compound  case  method  remark  result
NiSb on InGaP2(110)  -  r2SCAN with HSE06 band edges  this method failed a lab check: a barrier's change between two contacts on one III–V crystal; this method failed a lab check: a barrier's change between two nitrides or other such compounds on Si or Ge  electron barrier 0.85 eV; hole barrier 0.89 eV
orthorhombic CuTe(001) contact on orthorhombic SiS2(010)  -  r2SCAN+rVV10 with HSE06 band edges  this method failed a lab check: a barrier's change between two metals on one substrate  electron barrier 1.56 eV; hole barrier 2.31 eV
Pt(001)/Nb2O5(111)  -  r2SCAN+rVV10 with HSE06 band edges  -  electron barrier 1.04 eV
TiSi2(010) [Cmcm] contact on tetragonal Zr3GeO8(001)  -  r2SCAN+rVV10 with HSE06 band edges  this method failed a lab check: a barrier's change between two metals on one substrate  electron barrier 0.91 eV; hole barrier 4.80 eV
a-HfO2/Ga2AsSb  -  r2SCAN with hybrid band edges  a learned potential made the glass; this method failed its lab check  electron barrier 2.563 eV; hole barrier 3.264 eV
S in place of Si at the interface of Y3Si5(0001) on Si(111)  1.3×10¹⁴ per cm²  DFT (r2SCAN)  a lone dopant may differ; an idealized interface; this method failed its lab check  electron barrier 0.07 eV; hole barrier 0.71 eV
Au(111)/Ta3N5(110)  -  r2SCAN+rVV10 with HSE06 band edges  -  electron barrier 0.63 eV
cubic RuAl(100) contact on tetragonal Si3Ge(110) [diamond structure (100)]  -  r2SCAN+rVV10 with HSE06 band edges  this method failed a lab check: a barrier's change between two metals on one substrate  electron barrier 0.39 eV; hole barrier 0.44 eV
tetragonal WSi2(001) contact on monoclinic Y2SiO5(10-1)  -  r2SCAN+rVV10 with HSE06 band edges  this method failed a lab check: a barrier's change between two metals on one substrate  electron barrier 2.46 eV; hole barrier 4.10 eV
Pb(111)/LaAlO3(10−10)  -  r2SCAN+rVV10 with HSE06 band edges  -  electron barrier 1.48 eV
hexagonal VB2(10-11) contact on hexagonal Li3As(10-10)  -  r2SCAN+rVV10 with HSE06 band edges  this method failed a lab check: a barrier's change between two metals on one substrate  electron barrier -0.04 eV; hole barrier 1.12 eV
fcc Ni(110) contact on rhombohedral GaF3(10-14)  -  r2SCAN+rVV10 with HSE06 band edges  this method failed a lab check: a barrier's change between two metals on one substrate  electron barrier 2.08 eV; hole barrier 5.69 eV
ScRu/6H-SiC(000-1)  -  r2SCAN with HSE06 band edges  this method failed its lab check  electron barrier 1.65 eV; hole barrier 1.26 eV
TiAl(101) on Hf-ended SrHfO3(010) (orthorhombic perovskite structure)  -  r2SCAN+rVV10 with HSE06 band edges  -  electron barrier 1.88 eV
substitutional Se on the Si site at the Y3Si5(0001)/Si(111) interface  1.3×10¹⁴ per cm²  DFT (r2SCAN)  a lone dopant may differ; an idealized interface; this method failed its lab check  electron barrier 0.06 eV; hole barrier 0.72 eV
Hf3Ge2 on CdSe(0001)  -  r2SCAN with HSE06 band edges  this method failed its lab check  electron barrier -0.35 eV; hole barrier 1.76 eV